{"compound": "R-Nb2O5", "space_group": "C2/m", "method": "DFT (r2SCAN)", "m*_DOS (electrons) [m0]": 0.83, "conduction band effective density of states Nc at 300 K [cm^-3]": 1.9e+19, "energy offset of the second conduction band from the first [eV]": 0.46, "hole effective mass [m0]": 2.4, "hole density-of-states effective mass [m0]": 4.3, "VB effective density of states at 300 K [cm^-3]": 2.2e+20}
{"compound": "Ba-Cu-Al compound BaCu4Al2", "space_group": "I4/mcm", "method": "DFT (r2SCAN)", "abs(CQ) for Cu [MHz]": 14.3, "frequency of the uppermost Cu NQR line [MHz]": 7.28, "Vzz at the Al nucleus [×10²¹ V/m²]": -2.06, "quadrupole asymmetry parameter for aluminum": 0.14, "abs(CQ) for Al [MHz]": 7.29, "frequency of the uppermost Al NQR line [MHz]": 2.18}
{"compound": "Ti-W-Ga compound Ti3WGa2", "space_group": "P4/mmm", "method": "DFT (r2SCAN)", "CIELAB lightness L*": 79, "a*": -2, "b* value": 3, "chroma (C*ab)": 3}
{"compound": "Ni-Pt compound Ni3Pt2", "space_group": "I4/mmm", "method": "DFT (r2SCAN)", "optical dielectric constant (real part, 633 nm)": -17, "imaginary part of the dielectric function at 633 nm": 20}
{"compound": "Mg-Hf-Ni-Ir compound MgHfNiIr", "space_group": "F-43m", "method": "DFT (r2SCAN)", "mean atomic volume [Å^3/atom]": 15.5}
{"compound": "BiN3S4Cl4", "space_group": "P-1", "method": "r2SCAN+rVV10 shifted to the HSE06 gap", "absorption threshold for vertical transitions at α = 1 μm⁻¹ [eV]": 3.04, "calculated absorption edge offset above Eg [eV]": 0.07, "absorption threshold for vertical transitions at α = 10 μm⁻¹ [eV]": 3.47, "absorption coefficient at 589 nm from direct transitions [per μm]": 0.00, "ideal solar conversion efficiency of a 0.5 micron thick PV cell without phonon-assisted absorption [%]": 3.3}
{"compound": "YZn5", "space_group": "P6/mmm", "method": "DFT (r2SCAN)", "4d-projected electron count per Y site in the occupied bands": 2.8, "occupied Y 4d band centre relative to EF [eV]": -1.84, "3d-projected electron count per Zn site in the occupied bands": 10, "occupied Zn 3d band centre relative to EF [eV]": -7.58}
{"compound": "ScOF", "space_group": "Fddd", "method": "r2SCAN with spin–orbit coupling", "valence-band spin splitting [meV]": 0.00, "valence-band spin-splitting strength αv [eV Å]": 0.00, "conduction-band spin splitting Δc [meV]": 0.00, "linear spin-splitting coefficient of the conduction band [eV Å]": 0.00}
{"compound": "LiNiCo2F8 (lithium nickel cobalt fluoride)", "space_group": "Cmmm", "method": "r2SCAN+U", "mean atomic volume [Å^3/atom]": 10.9}
{"compound": "Ba7MnFe6F34 (barium manganese iron fluoride)", "space_group": "C2/m", "method": "r2SCAN+U shifted to the HSE06 gap", "principal refractive index at 589 nm (axis inclined 30° to c)": 1.56, "principal refractive index at 589 nm (42° from a)": 1.58, "index of refraction for b-polarized light (589 nm)": 1.58}
{"compound": "Fe-Rh-Pt compound Fe3Rh3Pt2", "space_group": "Pmmm", "method": "DFT (r2SCAN)", "ħω_p [eV]": 4.10, "root mean square (RMS) electron velocity on the Fermi surface [×10⁵ m/s]": 3.75, "ρ0λ product [×10⁻¹⁶ Ω m²]": 12.2, "ωp,min [eV]": 3.86, "maximum plasma frequency [eV]": 4.26, "electrical resistivity times electron mean free path (ρ·λ) for transport along the best axis [×10⁻¹⁶ Ω m²]": 11.9}
{"compound": "NbO(AsO4)", "space_group": "P4/n", "method": "r2SCAN shifted to the HSE06 gap", "n∞": 1.98, "electronic dielectric constant": 3.91, "refractive index at 589 nm": 2.02, "double refraction at long wavelengths": 0.079, "Δn at 589 nm": 0.084, "νd": 33}